Simulation summary

As measured, undoped SiO2 (phase not stated) has a band gap of 9.0 eV (300 K). When a Fe-for-Si substitution in hexagonal SiO2 in P6322, #182 (1 out of 12) is calculated with hybrid DFT (HSE06) (remark: doubtful), the theoretical maximum bandgap in the neighbourhood of the Fermi energy is 2.877 eV.
When the (101) surface plane of tetragonal La2Y4Sn3O2 in I4/mmm, #139 (9.1 Å thin film) is calculated with hybrid DFT (HSE06) (remark: doubtful: the gap is so narrow that the bands may be crossed or inverted), the theoretical Eg is 0.03 eV.
We ran HSE06+D3(BJ) on a neutral Se vacancy (site 1 of 5) in Zr2Sn3S5Se5 in P3m1 (45-atom cell, from the pure elements) (remark: doubtful: it includes the strain energy of another functional's geometry) and found that its formation energy E_f is 1.73 eV.
When CsCeS2 in R-3m is calculated with MACE-MPA-0 (machine-learned potential), the volume is 31.8 Å^3/atom.
We ran DFT-PBEsol on the (11-20) surface plane of trigonal CsPdO6I in P312, #149 (7.7 Å thin film) and found that its E_vac − E_CBM is 5.71 eV.
When monoclinic ordered CaIrGa0.5Al0.5 in C2/c, #15 is calculated with DFT (LDA), the near-Fermi-level density of states (DOS, window half-width ≈ 0.4 eV) is 0.411 states/eV per atom.
When a (001) surface slab of AgBS2 (approximately 9 Å thick, indexed in the ordered unit cell, with Se on the outermost S sites) is calculated with DFT-PBEsol, the E_vac − E_CBM is 4.22 eV.
When the (110) surface plane of tetragonal Ta5Mo4 in I4/mmm, #139 (6.8 Å thin film) is calculated with r²SCAN+SOC (remark: doubtful: it includes the strain energy of another functional's geometry), the surface energy γ is 2.87 J/m2.
When the (100) surface plane of tetragonal AlBAs2 in P-4m2, #115 (16.4 Å thin film) is calculated with r²SCAN+D3(BJ)-ATM, the theoretical Eg is 0.34 eV.
When Pd substituting for Lu in M'-LuTaO4 in P2/c (1 in 4) is calculated with DFT-PBEsol, the lattice parameter a is 4.937 Å, the unit-cell parameter b is 5.713 Å, the c-axis lattice parameter is 5.161 Å, the average bond length at the dopant site (8 nearest neighbors) is 2.385 Å and the relative change in mean atomic volume is 3.195 %.
We ran HSE03 on the (10-10) surface plane of rhombohedral SrNiCu2Ga4 in R-3m, #166 (4.7 Å thin film) (remark: doubtful: it includes the strain energy of another functional's geometry) and found that its surface energy γ is 0.94 J/m2.
We ran DFT-PBEsol on a S-for-Te substitution in orthorhombic ordered CdSe0.75Te0.25 in Amm2, #38 (1 out of 4) and found that its theoretical maximum bandgap in the neighbourhood of the Fermi energy is 0.327 eV and its theoretical HOMO-LUMO energy gap ΔEHL is 0.327 eV.
We ran SCAN+rVV10 on In substituting for Sc (8-fold site) in Sc5Si3 in P63/mcm (1 in 30) and found that its near-Fermi-level density of states (DOS, window half-width ≈ 0.4 eV) is 0.605 states/eV per atom.
We ran r²SCAN+D3(BJ) on orthorhombic In2AlNP2 in Imm2, #44 and found that its volume is 19.5 Å^3/atom.
We ran TPSS on a Cd-for-Sb substitution in tetragonal Pt5SnSb in P4/mmm, #123 (1 out of 4) and found that its near-Fermi-level density of states (DOS, window half-width ≈ 0.4 eV) is 0.291 states/eV per atom.
When the (010) surface plane of orthorhombic Ta3Nb2Fe in Cmmm, #65 (13.5 Å thin film) is calculated with HSEsol, the theoretical Eg is 0.00 eV.